1. H/Si(100)-(2×1) at 1 ML coverage (one H on each dimerized Si), band of the antisymmetric Mo-Cl stretch of Cl bonded to Mo (the lower in wavenumber of 2 such; one mode per cell) at the reacting site after the step Si-H* + MoCl5 → Si-MoCl4* + HCl, 1.2 nm² surface cell: r²SCAN+rVV10 (remark: the product may have lower forms) vibrational frequency in the harmonic approximation 354 1/cm, harmonic frequency of the deuterated isotopologue (D replacing H) 354 1/cm
2. α-cristobalite SiO₂(101) surface with 4.9 single silanol groups per nm², band of the twist of CH2 bonded to two C (mixed with the wag of CH2 bonded to C and Si; one mode per cell) at the reacting site after the step O-H* + Si(nPr)(OMe)3 → O-Si(nPr)(OMe)2* + MeOH, 1.6 nm² surface cell: PBEsol (remark: such values missed their lab check in r2SCAN+rVV10; the product may have lower forms) vibrational frequency in the harmonic approximation 1267 1/cm